Computed values

* Pd solute at the Σ5(310)[001] STGB in fcc Ir, substituting for Ir 1.8 Å from the boundary plane, one solute atom per 0.94 nm²: r²SCAN (remark: this method missed its lab check) segregation energy relative to a substitutional site in bulk Ir (negative = favorable segregation) -0.04 eV